Within DFT (PBEsol), LaY2O4I (P4/mmm, #123) is found to have an electron band mass of 0.92 m_e.

Sr2TeSe2 (I4/mmm, #139) (at 3 GPa) was studied in AM05, where its electron band mass equals 0.31 m_e.

Within PBEsol+D3(BJ), tetracyanoethylene (P21/c, #14) (+1.6% (010) biaxial strain) is found to have an electron band mass of 1.52 m_e.

C10H8I2N2Pt (C2/c, #15) (at 1 GPa) was studied in HSE06+D3 (remark: doubtful), where its electron band mass equals 2.34 m_e.